Simulation summary

BaThS₆ (space group No. 200) was studied in hybrid DFT (HSE06), where its calculated energy gap equals 1.67 eV. double perovskite LiSr₂OsO₆ was studied in DFT (r2SCAN), where its magnetization M equals 0.10 μ_B/atom. Tl₂PtI₅ (space group No. 10) was studied in r²SCAN+rVV10, where its ΔEf equals -0.43 eV/atom. Within r²SCAN+rVV10, MnPdBi (space group No. 216) is found to have a ΔEf of -0.28 eV/atom.